formula & case & theory & remark & result \\
\hline
H interstitial in 1:2:1 (In:Ga:Zn) amorphous In-Ga-Zn oxide & structure 8, 171 atoms per cell & DFT-r2SCAN & a learned potential made the glass; not checked against measurements & E$_{mean}$ over all O sites − E$_{min}$ (lowest found), charge state +1 1.08 eV; σ$_{E}$ over all O sites, q = +1 0.40 eV \\
O-vacancy defect in amorphous Ga$_{2}$O$_{3}$ & structure 2, 180 atoms per cell & DFT-r2SCAN & a learned potential made the glass; not checked against measurements & site-averaged energy over all O sites above the lowest-energy form found, q = +2, locally relaxed 2.17 eV; energy standard deviation over every O site, q = +2, local relaxation only 0.91 eV \\
H at an interstitial site in amorphous Ga-Zn oxide (Ga:Zn = 1:1 at. ratio) & structure 7, 162 atoms per cell & DFT-r2SCAN & a learned potential made the glass; not checked against measurements & E$_{mean}$ over all O sites − E$_{min}$ (lowest found), charge state +1 0.84 eV; σ$_{E}$ over all O sites, q = +1 0.35 eV \\
H at an interstitial site in amorphous In-Ga oxide (In:Ga = 1:5 at. ratio) & structure 3, 180 atoms per cell & DFT-r2SCAN & a learned potential made the glass; not checked against measurements & E$_{mean}$ over all O sites − E$_{min}$ (lowest found), charge state +1 1.28 eV; σ$_{E}$ over all O sites, q = +1 0.42 eV \\
O-vacancy defect in a-In-Ga-Zn-O of metal composition In:Ga:Zn = 1:3:2 (atomic) & structure 2, 168 atoms per cell & DFT-r2SCAN & a learned potential made the glass; not checked against measurements & site-averaged energy over all O sites above the lowest-energy form found, q = +2, locally relaxed 1.98 eV; energy standard deviation over every O site, q = +2, local relaxation only 0.91 eV \\
H at an interstitial site in amorphous Ga-Zn oxide (Ga:Zn = 2:1 at. ratio) & structure 5, 168 atoms per cell & DFT-r2SCAN & a learned potential made the glass; not checked against measurements & E$_{mean}$ over all O sites − E$_{min}$ (lowest found), charge state +1 0.70 eV; σ$_{E}$ over all O sites, q = +1 0.35 eV \\
H interstitial in 4:1:1 (In:Ga:Sn) amorphous In-Ga-Sn oxide & structure 1, 155 atoms per cell & DFT-r2SCAN & a learned potential made the glass; not checked against measurements & E$_{mean}$ over all O sites − E$_{min}$ (lowest found), charge state +1 0.94 eV; σ$_{E}$ over all O sites, q = +1 0.48 eV \\
oxygen vacancy in amorphous indium–zinc oxide (In:Zn atomic ratio 5:1) & structure 1, 174 atoms per cell & DFT-r2SCAN & a learned potential made the glass; not checked against measurements & site-averaged energy over all O sites above the lowest-energy form found, q = +2, locally relaxed 1.44 eV; energy standard deviation over every O site, q = +2, local relaxation only 0.64 eV \\